Compound; System; Method; Result
isolated neutral Br–In atom pair; lowest electronic state found, positive when In carries the partial positive charge; scalar-relativistic r2SCAN; dipole moment (2.2 Å apart) 0.91 D
gaseous SiH2(NMe3); name: dihydrido(trimethylamine)silicon; ωB97M-V without VV10//ωB97X-D3(BJ); dipole moment 5.19 D
gaseous MoClBr2; name: dibromochloromolybdenum; ωB97M-V without VV10//ωB97X-D3(BJ); dipole moment 0.10 D
gaseous C6F5; name: pentafluorophenyl radical; ωB97M-V without VV10//ωB97X-D3(BJ); dipole moment 0.55 D
gaseous Ir(EtCp)(C2H4); name: (ethylcyclopentadienyl)(ethylene)iridium; ωB97M-V without VV10//ωB97X-D3(BJ); dipole moment 1.82 D
gaseous Sc(nacnac)3; nacnac: N,N'-dimethyl-2,4-pentanediiminato; PBE0-D3(BJ); "dipole moment 0.09 D; HOMO energy -4.98 eV; calculated HOMO-LUMO gap 4.24 eV; zero-point energy 1528.4 kJ/mol; standard entropy at 298 K 852 J/(mol K); harmonic wavenumber of the strongest infrared band 1619 cm-1"
an isolated pair of neutral Rb and Re atoms; lowest electronic state found, positive if the Re end is positive; scalar-relativistic r2SCAN; "dipole moment (0.8 Å apart) -1.24 D; dipole moment (0.9 Å apart) -0.49 D; dipole moment (1 Å apart) -0.86 D; dipole moment (1.1 Å apart) -0.51 D; dipole moment (1.2 Å apart) -0.29 D; dipole moment (1.3 Å apart) -0.34 D"
gaseous MoO2I2; name: diiododioxomolybdenum; ωB97M-V without VV10//ωB97X-D3(BJ); dipole moment 1.64 D
gaseous InMe3(NCMe); name: (acetonitrile)trimethylindium; ωB97M-V without VV10//ωB97X-D3(BJ); dipole moment 6.87 D
gaseous Ir(thd)(cod); cod: 1,5-cyclooctadiene, thd: 2,2,6,6-tetramethyl-3,5-heptanedionato; PBE0-D3(BJ); "dipole moment 1.79 D; HOMO energy -5.59 eV; calculated HOMO-LUMO gap 4.32 eV; zero-point energy 1225.9 kJ/mol; standard entropy at 298 K 659 J/(mol K); harmonic wavenumber of the strongest infrared band 1618 cm-1"
isolated neutral Na–Br atom pair; lowest electronic state found, positive when Br carries the partial positive charge; scalar-relativistic r2SCAN; "dipole moment (0.2 Å apart) -0.22 D; dipole moment (0.25 Å apart) -0.53 D; dipole moment (0.3 Å apart) 0.07 D; dipole moment (0.35 Å apart) 1.74 D; dipole moment (0.4 Å apart) 2.13 D; dipole moment (0.45 Å apart) 2.60 D"
isolated neutral Se–Hg atom pair; lowest electronic state found, positive when Hg carries the partial positive charge; scalar-relativistic r2SCAN; "dipole moment (0.8 Å apart) -0.41 D; dipole moment (0.9 Å apart) -1.28 D; dipole moment (1 Å apart) -0.49 D; dipole moment (1.1 Å apart) 0.28 D; dipole moment (1.2 Å apart) 0.87 D; dipole moment (1.3 Å apart) 1.33 D"
isolated neutral Ga–Cs atom pair; lowest electronic state found, positive when Cs carries the partial positive charge; scalar-relativistic r2SCAN; "dipole moment (2.2 Å apart) 6.68 D; dipole moment (2.4 Å apart) 7.00 D; dipole moment (2.6 Å apart) 7.47 D; dipole moment (2.8 Å apart) 8.06 D"
isolated neutral I–Lu atom pair; lowest electronic state found, positive when Lu carries the partial positive charge; scalar-relativistic r2SCAN; "dipole moment (0.4 Å apart) 2.72 D; dipole moment (0.45 Å apart) 2.99 D; dipole moment (0.5 Å apart) 7.28 D; dipole moment (0.6 Å apart) 5.75 D; dipole moment (0.7 Å apart) 4.79 D; dipole moment (0.8 Å apart) 3.90 D"
gaseous Si(nBu)(NMe2)3; -; PBE0-D3(BJ); "dipole moment 0.32 D; HOMO energy -5.72 eV; calculated HOMO-LUMO gap 5.46 eV; zero-point energy 976.4 kJ/mol; standard entropy at 298 K 607 J/(mol K); harmonic wavenumber of the strongest infrared band 2974 cm-1"
gaseous TaF4(SH); -; PBE0-D3(BJ); "dipole moment 0.94 D; HOMO energy -8.69 eV; calculated HOMO-LUMO gap 5.89 eV; zero-point energy 48.9 kJ/mol; standard entropy at 298 K 383 J/(mol K); harmonic wavenumber of the strongest infrared band 645 cm-1"